DFT results

## NiBaSi(001) surface [Cmce], 7.5 Å film
PBEsol results
density of electronic states g(E) within roughly 0.2 eV on either side of the Fermi level: 0.849 states/eV per atom

## Pt4MnLa2Si3 [P-4m2], neutral Va_La, 30-atom cell
PBEsol results
remark: not the ground state
average outward breathing displacement of the defect's nearest neighbours: -0.026 Å
displacement d_max of the most displaced host atom: 0.125 Å

## Sn2Al3CoZr3(10-10) surface [P-62m], 6.0 Å film
HSE06 results
spin polarization near the Fermi level: 11.71 %
maximum atom-resolved spin moment: 1.102 μ_B

## Ni3VSe4 [P-43m], Ta_V, 1 in 4
PET-OMat-S (machine-learned potential) results
substitution energy: 0.24 eV

## YHBrI [P-3m1], two-dimensional crystal, 1 layer
rVV10 results
remark: doubtful
CBM depth below vacuum: 2.85 eV

## ordered GaP0.6Sb0.4 [Imm2], Ge_P (site 1 of 2), 1 in 9
PBEsol results
calculated energy gap between occupied and unoccupied states: 0.000 eV

## GaAuSc [P-62m], Zn_Ga, 11.1% Zn
PBEsol results
density of electronic states g(E) within roughly 0.4 eV on either side of the Fermi level: 0.354 states/eV per atom

## Ge2PtSe2Te2, Bi_Ge in a sheet, 1 in 10
PBEsol results
remark: doubtful
E_vac − EF: 5.05 eV

## CuBaBSe3(100) surface [C2/m], 5.1 Å film
PBEsol results
average nearest-neighbor distance: 2.221 Å
slab thickness between the outermost nuclei: 4.210 Å
shortest interatomic distance: 1.908 Å

## ordered Rb1.5K0.5S [P-4m2], Bi_S, 1 in 8
PBEsol+D3(BJ) results
remark: doubtful: differences from other cells or methods may come from unequal k-meshes, smearings or other settings
maximum atom-resolved spin moment: 0.342 μ_B

## Ir2Si [Pnma], As_Si, 1 in 8
PBEsol results
substitution energy: 2.00 eV

## CaSc4Pd5, (110) film, about 9 Å thick (on the ordered crystal's own axes), with Ba for the outermost Ca
r2SCAN results
E_vac − EF: 2.96 eV